Simulation summary

K$_{2}$HgZn$_{2}$GeTe$_{6}$ [C2/c], temperature: 300 | r2SCAN+rVV10 | lattice thermal conductivity along the c axis at 300 K (BTE, r2SCAN) 0.20 W m⁻¹ K⁻¹